1. Ti2RuBiO6 (R3): SevenNet-0 (machine-learned potential) elastic tensor component C44 36.14 GPa, Poisson's ratio from the Hill-averaged bulk and shear moduli 0.385, longitudinal sound velocity vl (polycrystalline) 4.870 km s⁻¹, vt (polycrystal) 2.103 km s⁻¹, θD from the mean sound velocity 311.9 K
2. Bi2LuO4Cl (P4/mmm), under biaxial strain of -1% in the (001) plane: PBEsol+D3 strain energy per atom 2.778 meV atom⁻¹, average in-plane stress (σxx + σyy)/2 (tensile > 0) -2.695 GPa
3. FeLa2CaO6 (R-3), +1% strain applied along the [0001] axis: LAK magnetic moment 0.20 μB/atom
4. SnVSe3S, sheet: RPBE D(E) averaged from about 0.2 eV below to about 0.2 eV above EF 0.438 states/eV per atom, spin polarisation of the electronic states near the Fermi level 57.92 %, maximum site-projected spin moment 0.984 μB